compound, system, theory, remark, excess specific resistance relative to the clean boundary [fΩ m²], ASR (area-specific resistance) [fΩ m²], R̄ [%], area-normalized Landauer conductance [×10¹⁵ S/m²]
S at the Σ3 [1-10] symmetric tilt grain boundary with (111) boundary plane in bcc W, "interstitial, 5.75 solute atoms/nm²", PBEsol + Landauer transport, the same calculation in r2SCAN missed its lab check on pure metals' clean boundaries; the solute changed the boundary's structure; the functionals differ widely on the added resistance; may not be converged, 0.21, 1.62, 60.2, 0.3707
N-decorated Σ19 (331)[1-10] symmetric tilt GB in face-centred cubic Cu, "interstitial, 0.9 solute atoms/nm²", LAK + Landauer transport, the same calculation in r2SCAN missed its lab check on pure metals' clean boundaries; may not be converged, 0.108, 0.372, 30.0, 0.8070
S substituting for Cu at the (112)[1-10] symmetric tilt grain boundary in θ-CuAl2, areal solute density 1.21 atoms/nm², LAK + Landauer transport, the same calculation in r2SCAN missed its lab check on pure metals' clean boundaries; may include another fault beside the boundary; a lower structure may exist; may not be converged, 0.231, 0.843, 45.1, 0.5349
Si at the symmetric Σ9 (114)[1-10] tilt GB in Rh (fcc), "replacing Rh, 0.82 solute atoms per nm²", PBEsol + Landauer transport, the same calculation in r2SCAN missed its lab check on pure metals' clean boundaries; may not be converged, 0.013, 0.432, 50.5, 1.167
Ni substituted for Ti at the (131) twin boundary in TiSi2 (C54 structure), "areal solute density 1.37 atoms/nm², lattice parameters ordered a < b < c", LAK + Landauer transport, the same calculation in r2SCAN missed its lab check on pure metals' clean boundaries; may not be converged, 0.17, 2.08, 56.7, 0.2722
Mo at the symmetric Σ9 (221)[1-10] tilt GB in Ir (fcc), "replacing Ir, 4.51 solute atoms per nm²", LAK + Landauer transport, the same calculation in r2SCAN missed its lab check on pure metals' clean boundaries; may not be converged, 0.249, 0.923, 64.0, 0.6934